Calculated properties

Task: estimate the HSE06 result for Rb₃SiS₃ [C2/m].
Answer: HSE06 maximum zone-center phonon frequency without the non-analytical term correction 534 cm^-1, HSE06 differential Raman cross section per unit volume of the most intense peak between 150 and 450 cm⁻¹ 102.6 10⁻⁹ per cm and steradian, total Raman scattering efficiency in the 150–450 cm⁻¹ range (HSE06, LO modes excluded) 217.7 10⁻⁹ per cm and steradian, area of the most intense Raman band in the 150–450 cm⁻¹ range as a percentage of the full-spectrum area (HSE06) 29 % and HSE06 frequency of the most intense Raman mode in the 150–450 cm⁻¹ range 335 cm^-1

Q: What does HSE06+D3 give for SnBr₂ [Pnma]?
A: The HSE06 maximum zone-center phonon frequency without the non-analytical term correction is 179 cm^-1, the Raman scattering efficiency of the strongest peak above 50 cm⁻¹ (HSE06) is 1971.2 10⁻⁹ per cm and steradian, the integrated intensity of the strongest Raman mode normalized to the total spectral area, calculated with HSE06 is 32 %, the sum of HSE06 scattering efficiencies of all Raman peaks above 50 cm⁻¹ excluding longitudinal optical phonons is 6078.0 10⁻⁹ per cm and steradian and the wavenumber of the most intense Raman band calculated with HSE06 is 143 cm^-1.

Q: What does HSE06 give for SnAg₂BaS₄ [I222]?
A: The HSE06 maximum zone-center phonon frequency without the non-analytical term correction is 354 cm^-1, the HSE06 integrated intensity of the strongest infrared band is 288 km/mol per formula unit, the volume-normalised total infrared band strength at the HSE06 level is 9.50 km/mol per Å³ and the HSE06 IR intensity ratio I_max/ΣI is 15 %.

Q: What does HSE06+D3 give for MgB₄ [Pnma]?
A: The HSE06 maximum zone-center phonon frequency without the non-analytical term correction is 1195 cm^-1, the HSE06 IR intensity ratio I_max/ΣI is 28 %, the HSE06 integrated intensity of the strongest infrared band is 396 km/mol per formula unit, the volume-normalised total infrared band strength at the HSE06 level is 33.24 km/mol per Å³ and the HSE06 frequency of the most intense IR mode is 148 cm^-1.